Simulation summary

According to r²SCAN, Pb2Zn4SSe5 in Cm has a hole effective mass (harmonic mean over directions) of 0.446 m_e.